Simulation summary

compound  symmetry  functional  lowest Γ-point phonon frequency excluding acoustic modes (imaginary reported as negative) [cm⁻¹]
GaSb3N4  P-43m  DFT (LDA)  -225.9